Calculated properties

According to HSE06, substitutional Mo on the C site in 4H-SiC [P6_3mc, no. 186] (4H polytype, hexagonal C site, charge state +2, Mo relaxed off-center, resembling a vacancy-interstitial pair) (remark: from a small supercell, whose images affect the defect strongly) has a Mo–C distance (3rd to 4th nearest C among the neighbors of Mo and of its initial site) of 2.38 angstrom, a longitudinal spring constant between molybdenum and its 3rd through 4th nearest carbon atoms among the neighbors of its relaxed and initial positions of 4.7 eV/Å², a molybdenum–silicon separation for the 4th to 5th nearest Si atoms in the combined coordination environment of Mo and its original site of 2.43 angstrom, a stretching constant k(Mo–Si) for the 4th–5th nearest Si among atoms neighboring Mo or its starting site of 8.5 eV/Å², a Mo–Si distance (6th nearest Si among the neighbors of Mo and of its original site) of 3.33 angstrom and a longitudinal spring constant between molybdenum and its 6th nearest silicon atom among the neighbors of its relaxed and initial positions of -2.8 eV/Å².